DFT results

Q: What does HSE06-D3(BJ)//r²SCAN+rVV10 give for the reaction ZrI2* + F* + SiI4(g) → ZrI3* + SiFI3(g) at a top Zr atom (originally bonded to 6 F) on (-111)-oriented β-ZrF4 surface (1.80 nm² cell) (remark: not checked against measurements)?
A: The energy change on ligand uptake is -0.05 eV.

Task: estimate the HSE06-D3(BJ)//r²SCAN+rVV10 result for the reaction Hf(N2H4)* + N2H4(g) → Hf(N2H4)2* at a top Hf atom (originally bonded to 6 F; already out on the surface, 6.3 Å from its lattice site) on fluorinated (-111) facet of m-HfO2 carrying 18.3 F per square nanometre (in a rebuilt form of the surface, 1.31 nm² cell) (remark: not checked against measurements; the surface has many rebuilt forms, and lower ones may exist; the surface is metastable, as it has a lower form).
Answer: energy change on ligand uptake -1.79 eV

Q: What does r²SCAN+rVV10 give for the reaction GaBr2* + F* + SiBr4(g) → GaBr3* + SiFBr3(g) at the added Ga atom (originally bonded to 6 F) on GaF3(01-12) with an extra GaF3 formula unit (2.01 nm² cell) (remark: not checked against measurements; a state may be metastable)?
A: The energy change on ligand uptake is -0.70 eV.